Simulation summary

r2SCAN gives the C54 TiSi2 (131) twin boundary with Co substituting for Ti (2.74 solute atoms per nm², with a the shortest axis and c the longest) a shortest cobalt-silicon distance of 2.33 Å, a Bader charge of the Co solute of -0.39 e and a solute-induced expansion normal to the boundary (relative to the clean boundary) of -0.01 Å.